First-principles data

formula & space group & case & theory & lattice constant a [Å] & lattice constant c [Å] & density [g/cm³] & mean distance to the nearest neighbour [Å] & shortest distance from Ti to its first shell of neighbours [Å] & longest distance from Ti to its first shell of neighbours [Å] \\
\hline
Ni$_{2}$CoTi & P4/mmm & -2% equibiaxial strain in (001) & DFT-PBEsol & 3.432 & 3.706 & 8.526 & 2.427 & 2.427 & 2.526 \\